Q: What does PET-OMAD-S (machine-learned potential) give for the (110) surface of ordered Sc0.6Ga0.4N (I4/mmm) (d_slab = 4.4 Å)?
A: The surface energy is 1.07 J/m².

Task: estimate the DFT-LDA result for the (11-20) surface of Tl3Cl2I (P-6m2) (d_slab = 6.9 Å) (remark: doubtful: it includes the strain energy of another functional's geometry).
Answer: surface energy 0.20 J/m²

Task: estimate the GGA-PBE result for the (001) surface of AlCsBr4 (Pnma) (d_slab = 10.3 Å).
Answer: surface energy 0.03 J/m²

Task: estimate the revPBE result for the (010) surface of MoO2-type TcO2 (d_slab = 9.5 Å).
Answer: surface energy 1.34 J/m²

Task: estimate the r2SCAN meta-GGA result for the (010) surface of GeSnO4 (Cmmm) (6.6 Å film).
Answer: surface energy 1.15 J/m²

Q: What does r2SCAN meta-GGA give for the (11-20) surface of ordered AlP0.25As0.5Sb0.25 (R3m) (d_slab = 6.1 Å) (remark: doubtful: it includes the strain energy of another functional's geometry)?
A: The surface energy is 0.82 J/m².

Task: estimate the PET-MAD-S 1.6+D3(BJ) (machine-learned potential) result for the (010) surface of ordered Cd0.2Hg0.8Se0.8Te0.2 (Imm2) (d_slab = 4.5 Å).
Answer: surface energy 0.29 J/m²

Q: What does GGA-PBEsol give for the (010) surface of PtIrSi2 (P2_1/m) (d_slab = 3.6 Å)?
A: The surface energy is 1.67 J/m².